Calculations on GeSn2Y3Zr2 [No. 63] with r2SCAN meta-GGA yield a ΔE_f of -0.79 eV/atom. With r2SCAN meta-GGA, we obtain for B3C3Sc [No. 167] an average volume per atom of 10.3 Å³ per atom. With r2SCAN meta-GGA, we obtain for Ba4O10RuSn2 [No. 139] a modulus of rigidity (G) of 74 GPa and an elastic modulus of 188 GPa. With r2SCAN meta-GGA, we obtain for CaMnNbO6Y [No. 7] a ΔE_f of -3.12 eV/atom. With r2SCAN meta-GGA, we obtain for NaCu3Zr2O6 [P63/mcm] a ρ of 4.94 g cm⁻³, an energy relative to competing phases of 44 meV per atom and an E_coh of 5.68 eV/atom. Calculations on Os3P3Si4 [No. 229] with r2SCAN meta-GGA yield a ΔE_f of -0.33 eV/atom. With r2SCAN meta-GGA, we obtain for a BaN2O2Si2(100) slab [No. 60] an E_surf of 0.74 J/m^2. With the study of a defect (r2SCAN, against HSE06's band edges), we obtain for interstitial Ru in AlF2O4PZn [No. 33] a defect formation energy at mid-gap under the most favorable growth conditions of 6.37 eV and a formation energy of interstitial Ru at mid-gap, referenced to elemental Ru of 6.37 eV. With r2SCAN+rVV10, we obtain for Ga3Ge2As3 [I213] a ΔE_f of -0.25 eV/atom. With r2SCAN meta-GGA, we obtain for NdOsB4 [Pbam] an average volume per atom of 10.8 Å³ per atom. With r2SCAN meta-GGA, we obtain for Cu4GeIn3Zr4 [No. 215] a modulus of rigidity (G) of 67 GPa and an elastic modulus of 168 GPa. With r2SCAN+rVV10, we obtain for rubidium perrhenate (RbReO4) [No. 62] a magnetic moment of 0.00 Bohr magnetons per atom.